First-principles data

layered hexagonal (held flat) AlN with Sc on 33.3% of the cation sites, clamped to the wurtzite phase's (0001) plane at -1% biaxial strain, one quasi-random Al32Sc16N48 cell by r2SCAN+rVV10 → volume per cation 20.45 Å3, unit-cell c/a ratio 1.403, in-plane film stress, averaged over the two in-plane directions (tensile > 0) -32.4 GPa